DFT results

crystal & space group & theory & result \\
\hline
C$_{12}$H$_{11}$N$_{3}$OS & P-1, no. 2 & r²SCAN+rVV10 & minimum H–N interatomic distance 1.02 Å; minimum C–H interatomic distance 1.08 Å; minimum C–N interatomic distance 1.29 Å; C–C nearest-neighbor distance 1.36 Å; minimum C–O interatomic distance 1.36 Å; minimum C–S interatomic distance 1.69 Å \\
ZrAu6In & Pmm2 & r2SCAN & 400–700 nm absorption cross section per volume of a sphere in water in the small-particle limit 14 μm²/μm³; 700–1350 nm absorption cross section per volume of a sphere in water in the small-particle limit 4.5 μm²/μm³ \\